At the r2SCAN level, Ir4CoCu4Al7 (Cmm2) (-2.25% biaxial strain in the (100) plane) (remark: doubtful) shows an atomic volume of 12.9 Å3/atom. According to SevenNet-l3i5 (machine-learned potential), MgNb₂O₈Sn (Amm2, #38) has an atomic volume of 14.4 Å3/atom. According to PBEsol, Cd₂IP (R3m, #160) (-0.75% equibiaxial strain in (0001)) has a strain energy of 1.238 meV atom⁻¹ and an average in-plane stress (σxx + σyy)/2 (tensile > 0) of -0.784 GPa. At the MACE-MPA-0 (machine-learned potential) level, YScInN3 (I4mm) (-3% biaxial strain in the (100) plane, other dimensions held) shows a strain energy of 29.75 meV atom⁻¹ and an average in-plane stress (σxx + σyy)/2 (tensile > 0) of -13.06 GPa.